First-principles data

reduced-density amorphous InGaZnO$_{4}$ (ρ = 5.53 g cm⁻³), In atom (neighbours O at 2.08, 2.13, 2.14, 2.25, 2.27 and 2.36 Å; nearest metal Ga at 2.79 Å; 4.49 Å from the defect) at an O vacancy (charge +1; the missing O was bonded to 2 In and 2 Zn; nearest metals In at 1.9 Å, In at 2.2 Å, Zn at 2.4 Å, Zn at 3.1 Å and Zn at 3.6 Å)
functional: r²SCAN
remark: not checked against measurements; a learned potential made the glass; this method's Ga and In couplings were 30 to 70% too small in two measured radicals; the isotropic part lacks core polarization; this form is never the stable one in HSE06
a$_{iso}$(¹¹⁵In): 91.6 MHz
principal hyperfine parameter A$_{ii}$ of ¹¹⁵In (smallest in magnitude): 90.7 MHz
principal hyperfine parameter A$_{ii}$ of ¹¹⁵In (second largest in magnitude): 91.1 MHz
largest-magnitude principal value of the ¹¹⁵In hyperfine tensor: 92.9 MHz

amorphous In-Ga-Zn oxide (In:Ga:Zn = 3:1:2), In atom (neighbours O at 2.15, 2.17, 2.17, 2.21, 2.24 and 2.31 Å; nearest metal Zn at 3.14 Å; 4.86 Å from the defect) at an O vacancy (charge +1; the missing O was bonded to 2 In and 1 Ga; nearest metals Ga at 1.7 Å, In at 2.2 Å, In at 2.4 Å, Ga at 3.2 Å and Zn at 3.4 Å)
functional: HSE06 on r²SCAN geometries
remark: not checked against measurements; a learned potential made the glass; it may ionize in a larger cell; this method's Ga and In couplings were 30 to 70% too small in two measured radicals; the isotropic part lacks core polarization; this form is never the stable one in HSE06
a$_{iso}$(¹¹⁵In): 57.1 MHz
principal hyperfine parameter A$_{ii}$ of ¹¹⁵In (smallest in magnitude): 55.4 MHz
principal hyperfine parameter A$_{ii}$ of ¹¹⁵In (second largest in magnitude): 55.7 MHz
largest-magnitude principal value of the ¹¹⁵In hyperfine tensor: 60.3 MHz

amorphous In-Ga-Zn oxide (In:Ga:Zn = 3:2:1), In atom (neighbours O at 2.08, 2.09, 2.12, 2.16 and 2.17 Å; nearest metal In at 3.28 Å; 4.8 Å from the defect) at an O vacancy (charge +1; the missing O was bonded to 3 In; nearest metals In at 2.1 Å, In at 2.4 Å, In at 3.2 Å, In at 3.3 Å and Ga at 3.5 Å)
functional: HSE06 on r²SCAN geometries
remark: not checked against measurements; a learned potential made the glass; it may ionize in a larger cell; this method's Ga and In couplings were 30 to 70% too small in two measured radicals; the isotropic part lacks core polarization; this form is never the stable one in HSE06
a$_{iso}$(¹¹⁵In): 305 MHz
principal hyperfine parameter A$_{ii}$ of ¹¹⁵In (smallest in magnitude): 302 MHz
principal hyperfine parameter A$_{ii}$ of ¹¹⁵In (second largest in magnitude): 302 MHz
largest-magnitude principal value of the ¹¹⁵In hyperfine tensor: 312 MHz

a-InZnO (In:Zn = 1:5), In atom (neighbours O at 2.07, 2.07, 2.09, 2.12 and 2.50 Å; nearest metal Zn at 3.13 Å; 3.57 Å from the defect) at interstitial H (charge 0; as H on metal; nearest metals Zn at 1.7 Å, Zn at 1.7 Å, Zn at 2.6 Å, Zn at 2.8 Å and Zn at 2.9 Å)
functional: r²SCAN
remark: a learned potential made the glass; this method's Ga and In couplings were 30 to 70% too small in two measured radicals; the isotropic part lacks core polarization; this form is never the stable one in HSE06
a$_{iso}$(¹¹⁵In): -30.0 MHz
principal hyperfine parameter A$_{ii}$ of ¹¹⁵In (smallest in magnitude): -29.4 MHz
principal hyperfine parameter A$_{ii}$ of ¹¹⁵In (second largest in magnitude): -29.8 MHz
largest-magnitude principal value of the ¹¹⁵In hyperfine tensor: -30.7 MHz

a-InGaO (In:Ga = 1:2), In atom (neighbours O at 2.09, 2.09 and 2.28 Å; nearest metal Ga at 3.04 Å; 2.22 Å from the defect) with the most spin in its sphere at an O vacancy holding one H (charge 0; as H on metal; the missing O was bonded to 2 In and 1 Ga; nearest metals Ga at 1.8 Å, In at 2.2 Å, In at 2.3 Å, Ga at 3.0 Å and Ga at 3.4 Å)
functional: HSE06 on r²SCAN geometries
remark: not checked against measurements; a learned potential made the glass; this method's Ga and In couplings were 30 to 70% too small in two measured radicals; the isotropic part lacks core polarization; this form is never the stable one in HSE06
a$_{iso}$(¹¹⁵In): 7772 MHz
principal hyperfine parameter A$_{ii}$ of ¹¹⁵In (smallest in magnitude): 7674 MHz
principal hyperfine parameter A$_{ii}$ of ¹¹⁵In (second largest in magnitude): 7677 MHz
largest-magnitude principal value of the ¹¹⁵In hyperfine tensor: 7966 MHz

a-In–Ga–Zn–O with cation ratio In:Ga:Zn = 2:1:1, In atom (neighbours O at 2.11, 2.13, 2.14, 2.21 and 2.27 Å; nearest metal Ga at 3.29 Å; 4.88 Å from the defect) at an O vacancy (charge +1; the missing O was bonded to 4 In; nearest metals In at 1.9 Å, In at 2.3 Å, In at 2.5 Å, In at 2.7 Å and In at 3.6 Å)
functional: LAK on r²SCAN geometries
remark: not checked against measurements; a learned potential made the glass; the isotropic part lacks core polarization; this form is never the stable one in HSE06
a$_{iso}$(¹¹⁵In): 58.6 MHz
principal hyperfine parameter A$_{ii}$ of ¹¹⁵In (smallest in magnitude): 56.7 MHz
principal hyperfine parameter A$_{ii}$ of ¹¹⁵In (second largest in magnitude): 56.9 MHz
largest-magnitude principal value of the ¹¹⁵In hyperfine tensor: 62.0 MHz

a-In–Ga–Zn–O with cation ratio In:Ga:Zn = 3:1:1, In atom (neighbours O at 2.05, 2.11, 2.14, 2.15 and 2.38 Å; nearest metal In at 3.25 Å; 5.52 Å from the defect) at an O vacancy (charge +1; the missing O was bonded to 4 In; nearest metals In at 2.2 Å, In at 2.2 Å, In at 2.3 Å, In at 2.3 Å and Ga at 3.8 Å)
functional: LAK on r²SCAN geometries
remark: not checked against measurements; a learned potential made the glass; it may ionize in a larger cell; the isotropic part lacks core polarization; this form is never the stable one in HSE06
a$_{iso}$(¹¹⁵In): 66.4 MHz
principal hyperfine parameter A$_{ii}$ of ¹¹⁵In (smallest in magnitude): 64.2 MHz
principal hyperfine parameter A$_{ii}$ of ¹¹⁵In (second largest in magnitude): 64.4 MHz
largest-magnitude principal value of the ¹¹⁵In hyperfine tensor: 70.5 MHz

a-In–Ga–Zn–O with cation ratio In:Ga:Zn = 2:1:3, In atom (neighbours O at 2.08, 2.09, 2.15, 2.20 and 2.32 Å; nearest metal Zn at 2.99 Å; 4.6 Å from the defect) at an O vacancy (charge +1; the missing O was bonded to 2 In and 2 Zn; nearest metals In at 1.8 Å, Zn at 1.8 Å, Zn at 2.4 Å, In at 2.4 Å and Zn at 3.7 Å)
functional: LAK on r²SCAN geometries
remark: not checked against measurements; a learned potential made the glass; it may ionize in a larger cell; the isotropic part lacks core polarization; this form is never the stable one in HSE06
a$_{iso}$(¹¹⁵In): 130 MHz
principal hyperfine parameter A$_{ii}$ of ¹¹⁵In (smallest in magnitude): 127 MHz
principal hyperfine parameter A$_{ii}$ of ¹¹⁵In (second largest in magnitude): 128 MHz
largest-magnitude principal value of the ¹¹⁵In hyperfine tensor: 135 MHz

a-In–Ga–Zn–O with cation ratio In:Ga:Zn = 4:2:3, In atom (neighbours O at 2.10, 2.11, 2.18, 2.21 and 2.32 Å; nearest metal In at 3.09 Å; 2.02 Å from the defect) at an O vacancy (charge +1; the missing O was bonded to 2 In and 1 Ga; nearest metals Ga at 1.7 Å, In at 2.0 Å, In at 2.1 Å, In at 3.1 Å and Ga at 3.2 Å)
functional: HSE06 on r²SCAN geometries
remark: not checked against measurements; a learned potential made the glass; this method's Ga and In couplings were 30 to 70% too small in two measured radicals; the isotropic part lacks core polarization; this form is never the stable one in HSE06
a$_{iso}$(¹¹⁵In): 660 MHz
principal hyperfine parameter A$_{ii}$ of ¹¹⁵In (smallest in magnitude): 624 MHz
principal hyperfine parameter A$_{ii}$ of ¹¹⁵In (second largest in magnitude): 627 MHz
largest-magnitude principal value of the ¹¹⁵In hyperfine tensor: 730 MHz

a-InGaO (In:Ga = 2:1), In atom (neighbours O at 2.03, 2.07, 2.16, 2.19 and 2.21 Å; nearest metal Ga at 2.96 Å; 2.46 Å from the defect) at an O vacancy (charge +1; the missing O was bonded to 4 In; nearest metals In at 2.1 Å, In at 2.2 Å, In at 2.4 Å, In at 2.5 Å and Ga at 3.4 Å)
functional: r²SCAN
remark: not checked against measurements; a learned potential made the glass; it may ionize in a larger cell; this method's Ga and In couplings were 30 to 70% too small in two measured radicals; the isotropic part lacks core polarization; this form is never the stable one in HSE06
a$_{iso}$(¹¹⁵In): 229 MHz
principal hyperfine parameter A$_{ii}$ of ¹¹⁵In (smallest in magnitude): 224 MHz
principal hyperfine parameter A$_{ii}$ of ¹¹⁵In (second largest in magnitude): 225 MHz
largest-magnitude principal value of the ¹¹⁵In hyperfine tensor: 238 MHz

a-In–Ga–Zn–O with cation ratio In:Ga:Zn = 1:1:4, In atom (neighbours O at 2.11, 2.18, 2.18, 2.23, 2.25 and 2.35 Å; nearest metal Zn at 3.03 Å; 4.49 Å from the defect) at an O vacancy (charge +1; the missing O was bonded to 4 Zn; nearest metals Zn at 1.8 Å, Zn at 1.9 Å, Zn at 2.0 Å, Zn at 2.3 Å and Ga at 3.5 Å)
functional: HSE06 on r²SCAN geometries
remark: not checked against measurements; a learned potential made the glass; this method's Ga and In couplings were 30 to 70% too small in two measured radicals; the isotropic part lacks core polarization; this form is never the stable one in HSE06
a$_{iso}$(¹¹⁵In): 30.7 MHz
principal hyperfine parameter A$_{ii}$ of ¹¹⁵In (smallest in magnitude): 30.1 MHz
principal hyperfine parameter A$_{ii}$ of ¹¹⁵In (second largest in magnitude): 30.2 MHz
largest-magnitude principal value of the ¹¹⁵In hyperfine tensor: 31.8 MHz

a-In–Ga–Zn–O with cation ratio In:Ga:Zn = 1:1:2, In atom (neighbours O at 2.04, 2.10, 2.11 and 2.19 Å; H at 1.85 Å; nearest metal Zn at 2.91 Å; 1.85 Å from the defect) at interstitial H (charge 0; as H on metal; nearest metals Zn at 1.7 Å, In at 1.8 Å, Zn at 2.7 Å, Ga at 3.3 Å and In at 3.4 Å)
functional: HSE06 on r²SCAN geometries
remark: a learned potential made the glass; the structure isn't a minimum in HSE06; this method's Ga and In couplings were 30 to 70% too small in two measured radicals; the isotropic part lacks core polarization; this form is never the stable one in HSE06
a$_{iso}$(¹¹⁵In): -246 MHz
principal hyperfine parameter A$_{ii}$ of ¹¹⁵In (smallest in magnitude): -204 MHz
principal hyperfine parameter A$_{ii}$ of ¹¹⁵In (second largest in magnitude): -263 MHz
largest-magnitude principal value of the ¹¹⁵In hyperfine tensor: -271 MHz

amorphous In-Ga oxide (In:Ga = 1:1), In atom (neighbours O at 2.14, 2.14, 2.16, 2.17, 2.23 and 2.28 Å; nearest metal In at 3.25 Å; 4.87 Å from the defect) at an O vacancy holding two H (charge +1; as H2; the missing O was bonded to 3 Ga; nearest metals Ga at 1.8 Å, Ga at 2.2 Å, Ga at 2.3 Å, Ga at 3.3 Å and In at 3.4 Å)
functional: r²SCAN
remark: not checked against measurements; a learned potential made the glass; it may ionize in a larger cell; this method's Ga and In couplings were 30 to 70% too small in two measured radicals; the isotropic part lacks core polarization; this form is never the stable one in HSE06
a$_{iso}$(¹¹⁵In): 252 MHz
principal hyperfine parameter A$_{ii}$ of ¹¹⁵In (smallest in magnitude): 248 MHz
principal hyperfine parameter A$_{ii}$ of ¹¹⁵In (second largest in magnitude): 249 MHz
largest-magnitude principal value of the ¹¹⁵In hyperfine tensor: 260 MHz

a-In–Ga–Zn–O with cation ratio In:Ga:Zn = 1:2:1, In atom (neighbours O at 2.05, 2.09, 2.17, 2.17 and 2.28 Å; nearest metal In at 2.92 Å; 2.22 Å from the defect) at an O vacancy (charge +1; the missing O was bonded to 3 In; nearest metals In at 2.0 Å, In at 2.2 Å, In at 2.8 Å, Ga at 3.3 Å and Ga at 3.9 Å)
functional: HSE06 on r²SCAN geometries
remark: not checked against measurements; a learned potential made the glass; this method's Ga and In couplings were 30 to 70% too small in two measured radicals; the isotropic part lacks core polarization; this form is never the stable one in HSE06
a$_{iso}$(¹¹⁵In): 1117 MHz
principal hyperfine parameter A$_{ii}$ of ¹¹⁵In (smallest in magnitude): 1062 MHz
principal hyperfine parameter A$_{ii}$ of ¹¹⁵In (second largest in magnitude): 1065 MHz
largest-magnitude principal value of the ¹¹⁵In hyperfine tensor: 1222 MHz